DFT results

Within GGA-PBEsol, HfZrTi2O8 (Cmm2) (+1% uniaxial strain along [100]) is found to have a hole effective mass (harmonic mean over directions) of 2.621 m0, a strain energy per atom of 1.360 meV per atom and a stress along the uniaxial loading direction (positive for tension) of 3.748 GPa.
orthorhombic ZrS2 (No. 29) was studied in GGA-PBEsol, where its hole effective mass (harmonic mean over directions) equals 0.362 m0.
Pt6GeSi2 (P-6) was studied in r²SCAN, where its formation enthalpy equals -0.56 eV per atom.
hexagonal Ti2Nb3N5 (No. 187) (+1.6% biaxial strain in the (0001) plane) was studied in r²SCAN, where its D(E) averaged from about 0.2 eV below to about 0.2 eV above EF equals 0.499 states/eV per atom, its strain energy per atom equals 11.28 meV per atom and its mean biaxial stress (tension positive) equals 10.55 GPa.
Hf2Zr3O10 (R-3m) (+3% biaxial strain in the (11-20) plane) was studied in GGA-PBE, where its average electron effective mass equals 0.89 m0.
Within GGA-PBEsol, rhombohedral InGa2Al2P5 (No. 160) (-1.5% biaxial strain in the (11-20) plane) is found to have a unit-cell edge length a of 3.880 Å, a unit-cell edge length c of 47.36 Å, a theoretical density of 3.691 g/cm3, an average nearest-neighbor distance of 2.352 Å, a shortest P–neighbor distance in the first coordination shell of 2.328 Å and a maximum first-shell P–neighbour separation r_max of 2.508 Å.
Within GGA-PBE, monoclinic InScAl2N4 (No. 6) (remark: doubtful) is found to have a hole effective mass (harmonic mean over directions) of 2.316 m0.
Within GGA-PBE, cubic PtS2 (No. 227) is found to have a frequency of the lowest Γ-point optical mode (negative values denote imaginary frequencies) of 90.86 cm⁻¹.
Within GGA-PBEsol, orthorhombic Ti2N2O (No. 36) is found to have a total (electronic + ionic) dielectric constant of 11.7.
Within r2SCAN+rVV10, trigonal W2Se3Te (No. 164) (+5.4% shear strain between [1-100] and [11-20]) is found to have a calculated min. direct gap of 1.330 eV.
trigonal Ge2SbAuTe5 (No. 156) was studied in r2SCAN+rVV10 (remark: doubtful: it includes the strain energy of another functional's geometry), where its formation enthalpy equals -0.02 eV per atom.
Within GGA-PBE, Cs2CO3 (P63/mcm) is found to have an average electron effective mass of 0.62 m0.